Crystal	Symmetry	Case	Functional	Remark	Result
Sc2Cu2In	P4/mbm	(100) face, 7.1 Å film	SCAN+rVV10	doubtful	DOS within ~0.2 eV of EF 0.911 states/eV per atom
TaMo2N3	P-31m	(10-10) surface, 4.3 Å film	HSEsol	-	DOS within ~0.2 eV of EF 0.352 states/eV per atom
Mg3CuAl3Ge2	P-62m	-	HSE06	-	DOS within ~0.2 eV of EF 0.272 states/eV per atom
Zr3Co2Cu3	P-62m	(10-10) surface, 5.7 Å film	PBEsol	-	DOS within ~0.2 eV of EF 0.864 states/eV per atom
Au6Ag5Ge	Immm	(001) face, 12.2 Å film	r2SCAN+SOC	doubtful: the k-mesh, or the interpolation on it, may be too coarse	DOS within ~0.2 eV of EF 0.252 states/eV per atom
RhPd	P3m1	(11-20) surface, 5.4 Å film	PBEsol	-	DOS within ~0.2 eV of EF 1.901 states/eV per atom
CoCuInBi	Pmc2_1	(110) face, 12.9 Å film	WC	-	DOS within ~0.2 eV of EF 0.825 states/eV per atom
ZrAu2	-	(110) slab, about 10 Å thick, with Ag for the outermost Au	PBEsol	-	DOS within ~0.2 eV of EF 0.737 states/eV per atom
Fe3N2	Pnma	(001) face, 16.5 Å film	r²SCAN	-	DOS within ~0.2 eV of EF 0.505 states/eV per atom; spin polarization P close to the Fermi level -35.68 %; largest local magnetic moment (spin contribution) 3.246 μB
BaNiCu2	R3m	(11-20) face, 6.3 Å film	PBEsol	-	DOS within ~0.2 eV of EF 0.602 states/eV per atom
ordered InAs0.5Sb0.5	P4/nmm	(100) face, 5.7 Å film	HSE06	doubtful	DOS within ~0.2 eV of EF 0.349 states/eV per atom
Zr2AgAl2	P4/mbm	(100) face, 16.6 Å film	r2SCAN+SOC	-	DOS within ~0.2 eV of EF 0.504 states/eV per atom
Mg3Y3Cu2Ga	P-62m	(10-10) face, 19.3 Å film	r²SCAN	-	DOS within ~0.2 eV of EF 0.658 states/eV per atom
TmPd2Sn	Fm-3m	(110) surface, 4.7 Å film	r²SCAN	doubtful: the cell isn't fully relaxed	DOS within ~0.2 eV of EF 1.200 states/eV per atom; spin polarization P close to the Fermi level -49.94 %; largest local magnetic moment (spin contribution) 1.436 μB
Y3Al	Pm-3m	(111) face, 10.9 Å film	HSE12s	-	DOS within ~0.2 eV of EF 1.042 states/eV per atom
Pd8SnAs2	P-1	(100) face, 8.9 Å film	r²SCAN	-	DOS within ~0.2 eV of EF 0.410 states/eV per atom